Simulation summary

PdGa₅/ZnO(0001̄) interface
functional: r2SCAN with HSE06 band edges
remark: this method failed its lab check
electron barrier: -0.32 eV
hole barrier: 2.82 eV

F-43m CdTe(111)B on R-3m Tl2O(0001)
functional: r2SCAN+rVV10 with HSE06 band edges
valence offset (film less substrate): 0.59 eV
conduction offset (film less substrate): 0.92 eV